First-principles data

BaGa2As2 (space group #10); r2SCAN+rVV10; electron effective mass along b: 0.14 m_e; electron effective mass perpendicular to the bc plane: 0.59 m_e; me*[001]: 1.1 m_e
Sr2Ca2As2O (space group I4/mmm); r2SCAN+rVV10; effective mass of conduction electrons within the a–b plane: 0.21 m_e; me*[001]: 1.0 m_e
CsTl5O8 (space group #12); r2SCAN; me* at 15° from [10−1]: 0.24 m_e; me* at 24° from [101]: 0.29 m_e; electron effective mass along b: 0.34 m_e
Cs3SrMg2Cl9 (space group #164); r2SCAN+rVV10; effective mass of conduction electrons within the a–b plane: 0.39 m_e; me*[001]: 0.45 m_e
Sr2LaBiO6 (space group R-3); r2SCAN; effective mass of conduction electrons within the a–b plane: 0.74 m_e; me*[001]: 0.75 m_e
LiAgNpBr6 (space group #163); r2SCAN+rVV10; effective mass of conduction electrons within the a–b plane: 22 m_e; me*[001]: 14 m_e
C8H20ClLiO8 (space group #15); r2SCAN+rVV10; me* at 10° from [10−1]: 0.93 m_e; me* at 13° from [101]: 2.0 m_e; electron effective mass along b: 6.5 m_e
SrBi2SnS6 (space group R3); r2SCAN+rVV10; effective mass of conduction electrons within the a–b plane: 1.4 m_e; me*[001]: 1.6 m_e
PdF2 (space group #61); r2SCAN; electron effective mass along b: 3.4 m_e; me* along a: 4.5 m_e; me*[001]: 6.2 m_e
CsUTaS6 (space group P312); r2SCAN+rVV10; effective mass of conduction electrons within the a–b plane: 43 m_e
TlPbInBr6 (space group #163); r2SCAN+rVV10; effective mass of conduction electrons within the a–b plane: 1.6 m_e; me*[001]: 1.6 m_e
Ag2In2SiS6 (space group Cc); r2SCAN; me* at 6° from [10−1]: 0.23 m_e; me* at 6° from [101]: 0.26 m_e; electron effective mass along b: 0.28 m_e